* tungsten carbide (W2C) (P-31m), cadmium diffusion via vacancies, W sublattice, paired with V_W, rich limits at the elemental references or the onset of spontaneous vacancy formation, other compounds not considered: PBEsol on r²SCAN geometries (remark: the same calculation in r2SCAN missed its lab check; diffusion in real samples may be far faster) activation energy of diffusion with equilibrium vacancies (W-rich) 4.90 eV, activation energy of diffusion with equilibrium vacancies (C-rich) 4.80 eV
* rutile GeO2 (P42/mnm), Mn on Ge's site, charge -1, spin 2, about D2h symmetry, nucleus: Ge with 6 O at 1.81 to 1.92 Å, 3.45 Å from the atom with the most spin, mean of 4 alike: DD-PBE0 on HSE06 geometries quadrupole coupling eQVzz/h of ⁷³Ge 34.4 MHz, net spin on the atom (in its Voronoi cell) 0.004 electrons
* reaction 4 [Al(N(CH3)2)3]2(g) + TaBr5(g) → Al3Ta(s) + 5 Al(N(CH3)2)2Br(g) + 7 HN(CH3)2(g) + 7 CH3NCH2(g): r²SCAN+rVV10//rev-vdW-DF2 (remark: this method missed its lab check, putting depositions too far uphill) electronic reaction energy 17.76 eV, reaction free energy with each gas at 1 bar (200 °C) 4.96 eV, reaction free energy with each gas at 1 bar (300 °C) 2.49 eV, reaction free energy with each gas at 1 bar (400 °C) 0.03 eV
* beta-Si3N4, Hf_Si-Hf_Si complex, ground-state structure at each charge state q: r²SCAN (remark: not checked against measurements) relaxation volume (charge 0) 23.5 Å³, slope of the formation energy with tensile biaxial strain in the (001) plane (charge 0) -439 meV/%, slope of the formation energy with tensile strain under uniaxial stress along [100] (charge 0, minimum over orientations) -173 meV/%, slope of the formation energy with tensile strain under uniaxial stress along [100] (charge 0, maximum over orientations) -71 meV/%